## Ga$_{2}$Pd$_{2}$Sc (No. 59)
DFT (r2SCAN) results
Ga 4p electron count per atom (filled states): 2.3
Ga 4p-band center vs. E$_{F}$ (occupied states): -3.30 eV

## Gd2O2(CO3) (Ama2)
DFT (r2SCAN) results
Gd 5d electron count per atom (filled states): 1.2
gadolinium 5d band centre (filled states only, valence band top at zero): -2.36 eV
Gd 4f electron count per atom (filled states): 7.1
gadolinium 4f band centre (filled states only, valence band top at zero): -2.19 eV
C 2p electron count per atom (filled states): 1.4
carbon 2p band centre (filled states only, valence band top at zero): -6.31 eV

## VCuBaTe$_{3}$ (No. 63)
r2SCAN+rVV10 results
Ba 5p electron count per atom (filled states): 6.0
Ba 5p-band center vs. E$_{F}$ (occupied states): -13.66 eV
Cu 3d electron count per atom (filled states): 9.8
Cu 3d-band center vs. E$_{F}$ (occupied states): -2.61 eV
V 3d electron count per atom (filled states): 3.8
V 3d-band center vs. E$_{F}$ (occupied states): -1.41 eV

## AlSiAs$_{3}$ (No. 62)
DFT (r2SCAN) results
Al 3p electron count per atom (filled states): 1.9
Si 3p electron count per atom (filled states): 2.5
As 4s electron count per atom (filled states): 1.6
arsenic 4s band centre (filled states only, valence band top at zero): -11.20 eV
As 4p electron count per atom (filled states): 3.6
arsenic 4p band centre (filled states only, valence band top at zero): -3.63 eV

## BaFe$_{3}$C$_{4}$O$_{12}$ (No. 146)
r2SCAN+U results
O 2p electron count per atom (filled states): 4.9
oxygen 2p band centre (filled states only, valence band top at zero): -4.75 eV

## RbPtGe2 (Cmcm)
DFT (r2SCAN) results
Ge 4p electron count per atom (filled states): 2.7
Ge 4p-band center vs. E$_{F}$ (occupied states): -3.03 eV

## Bi$_{4}$F$_{15}$ (No. 167)
DFT (r2SCAN) results
Bi 6s electron count per atom (filled states): 1.5
Bi 6s-band center vs. E$_{F}$ (occupied states): -7.88 eV
Bi 6p electron count per atom (filled states): 0.9
Bi 6p-band center vs. E$_{F}$ (occupied states): -4.80 eV
F 2p electron count per atom (filled states): 5.6
F 2p-band center vs. E$_{F}$ (occupied states): -3.20 eV

## Ti3Nb2In2 (C2/m)
DFT (r2SCAN) results
Ti 3d electron count per atom (filled states): 2.8
Ti 3d-band center vs. E$_{F}$ (occupied states): -1.27 eV
Nb 4d electron count per atom (filled states): 4.4
Nb 4d-band center vs. E$_{F}$ (occupied states): -1.63 eV
In 5s electron count per atom (filled states): 1.1
In 5s-band center vs. E$_{F}$ (occupied states): -6.24 eV

## In$_{2}$BaCs$_{2}$I$_{6}$ (No. 12)
r2SCAN+rVV10 results
Cs 5p electron count per atom (filled states): 6.0
cesium 5p band centre (filled states only, valence band top at zero): -8.02 eV
Ba 5p electron count per atom (filled states): 6.0
barium 5p band centre (filled states only, valence band top at zero): -12.88 eV
In 5s electron count per atom (filled states): 1.7
indium 5s band centre (filled states only, valence band top at zero): -2.99 eV

## Ag$_{10}$YCa (No. 47)
DFT (r2SCAN) results
Y 4d electron count per atom (filled states): 2.0
Y 4d-band center vs. E$_{F}$ (occupied states): -2.22 eV
Ag 4d electron count per atom (filled states): 9.9
Ag 4d-band center vs. E$_{F}$ (occupied states): -4.94 eV

## Zn$_{3}$AuPtNiZr$_{3}$ (No. 174)
DFT (r2SCAN) results
Au 5d electron count per atom (filled states): 9.6
Au 5d-band center vs. E$_{F}$ (occupied states): -5.38 eV
Zn 3d electron count per atom (filled states): 9.9
Zn 3d-band center vs. E$_{F}$ (occupied states): -7.37 eV

## Os$_{2}$SrO$_{8}$ (No. 12)
r2SCAN+rVV10 results
Os 5d electron count per atom (filled states): 4.8
Os 5d-band center vs. E$_{F}$ (occupied states): -7.75 eV
O 2p electron count per atom (filled states): 4.7
O 2p-band center vs. E$_{F}$ (occupied states): -5.26 eV